rev-vdW-DF2 run on NH2 on Ir(211) with 12.8 preadsorbed F atoms per nm², A = 1.09 nm² (remark: this method missed its lab check on clean surfaces; the layer rearranges into a higher form than its reference, and a lower one may exist) finished: ΔE_form (ref. NH3(g) and H2(g)) = -0.86 eV, change in E_ads with respect to the pristine surface (positive = less strongly bound) = 0.44 eV
RPBE//rev-vdW-DF2 run on Rh(100) with adsorbed CH2CH (remark: the same calculation in rev-vdW-DF2 missed its lab check) finished: ΔE_form (ref. CH4(g) and H2(g)) = 2.16 eV
RPBE//rev-vdW-DF2 run on H(ads) on Ru(10-15) carrying 2.4 preadsorbed ethylbenzene molecules per square nanometre, 1.69 nm² cell, PhEt: ethylbenzene (remark: the same calculation in rev-vdW-DF2 missed its lab check on clean surfaces) finished: E_f [reference species: H2(g)] = -0.69 eV
RPBE//rev-vdW-DF2 run on adsorbed Al(C2H5)3F on the Al-terminated ZrAl3(110) slab in the D0₂₃ structure (remark: the same calculation in rev-vdW-DF2 missed its lab check) finished: formation energy (reference phases: Al(s), CH4(g), HF(g), H2(g)) = 2.98 eV
RPBE//rev-vdW-DF2 run on CHOH adsorbed on Mo(321) precovered with 3.0 (CH3)3CN per nm², 1.67 nm² cell (remark: the same calculation in rev-vdW-DF2 missed its lab check on clean surfaces; the layer rearranges into a lower form than its reference; the search may have missed a lower arrangement of the layer) finished: formation energy referenced to gas-phase CH4, H2O and H2 = 2.22 eV
DFT-HSE06 run on interstitial H atom near the interface of Al2O3 with Al0.25Ga0.75N(0001), Al0.25Ga0.75N(000-1) N-face/amorphous Al2O3, interface 2, 4.6 Å into the Al2O3, bonds to 1 O (q = +1), to 2 Al (q = -1), E_F at E_V of Al0.25Ga0.75N, chemical potential from H2 molecules (remark: one site in one model; its depth differs with its charge; not checked against measurements) finished: formation energy of the defect with charge q = +1 = -2.46 eV
optB88-vdW//rev-vdW-DF2 run on CH3C(CH)CH2 on the θ-CuAl2(101) surface terminated by Al and Cu (remark: the same calculation in rev-vdW-DF2 missed its lab check) finished: ΔE_form (ref. CH4(g) and H2(g)) = 3.41 eV
DFT-HSE06 run on C interstitial near the SiO2/4H-SiC(1-100) interface, 6.2 Å into the 4H-SiC from interface 2, bonded to 1 C + 2 Si at charge +2, bonded to 4 Si at charge -2, Fermi level at the VBM of 4H-SiC, against graphite (remark: one site in one model; its depth differs with its charge; not checked against measurements) finished: formation energy of the defect with charge q = -1 = 8.77 eV